First-principles data

the intermediate in the aqueous cleavage of the In-P bond of In(OH)2(H2O)-PH2 (a cluster model of InP) by water (4 further explicit waters, in pure water, hydrolysis; at this point: with the bond whole and no new group other than water on the metal) was studied in ωB97M-V/SMD//B3LYP-D4, where its bond order (Wiberg) of the In–P linkage to the departing fragment equals 0.43, its IAO partial charge of the central In equals 1.48 e and its leaving-phosphorus IAO charge equals 0.19 e.